First-principles data

Q: What does DFT (r2SCAN) give for LaYPd₂In₄ (space group Amm2)?
A: The mean Bader charge (La) is 1.43 e, the mean Bader charge (Y) is 1.65 e, the mean Bader charge (Pd) is -1.17 e and the mean Bader charge (In) is -0.18 e.

Task: estimate the r2SCAN+rVV10 result for InAlI4 (space group P21/m).
Answer: hole mass (along b) 0.61 m_e, hole mass (at 2° from a) 0.98 m_e and hole mass (at 2° from the normal to the ab plane) 5.8 m_e

Q: What does DFT (r2SCAN) give for LaV₂Al₂₀ (space group Fd-3m)?
A: The interband ε2 (3 eV) is 19 and the interband ε2 (5 eV) is 8.4.

Q: What does r2SCAN+U+rVV10 give for SrMnSn2Br8 (space group P2/m)?
A: The largest spin moment within a sphere is 4.56 μB.